compound & symmetry & case & method & unit-cell parameter a [Å] & c-axis length [Å] & doped-site bond distance d$_{avg}$, averaged over the 9 nearest neighbours [Å] & ΔV$_{atom}$/V$_{atom}$ [%] \\
\hline
Ba6PtSb2 & P31m & P substituting for Sb, 1 in 6 & DFT-r2SCAN & 9.048 & 4.965 & 3.518 & -2.073 \\